r²SCAN predicts that V3CrRh6 (space group P21/m) has a mean atomic volume of 13 A^3/atom.

r²SCAN gives Sr2FeN2 (space group P-1) an elastic constant C45 of 3.9 GPa, an elastic constant C46 of 0.9 GPa and an elastic constant C56 of -2.7 GPa.